First-principles data

[HSE06 hybrid DFT] monoclinic ZrO2 (space group P21/c), Au on Zr's site, charge +2, spin 1/2, about C1 symmetry, nucleus: Zr with 7 O at 2.03 to 2.28 Å, 2.17 Å from the atom with the most spin (remark: the isotropic part lacks core polarization): axial ⁹¹Zr hyperfine coupling b (A∥ = a + 2b) = -0.48 MHz